Q: What does PET-OMAD-S+D3(BJ) (machine-learned potential) give for InAlBN3 (Cm, #8)?
A: The ΔHf is -0.7 eV atom⁻¹.

Q: What does LDA give for the zirconium hafnium nitride Zr2HfN3 (Immm, #71) (remark: doubtful: it includes the strain energy of another functional's geometry)?
A: The ΔHf is -2.2 eV atom⁻¹.

Q: What does PBE give for β-Sn3N4 (P63/m)?
A: The ΔHf is 0.3 eV atom⁻¹.

Q: What does optB88-vdW give for the iridium zinc silicide Ir2ZnSi2 (P-3m1, #164) (remark: doubtful: it includes the strain energy of another functional's geometry)?
A: The ΔHf is -0.4 eV atom⁻¹.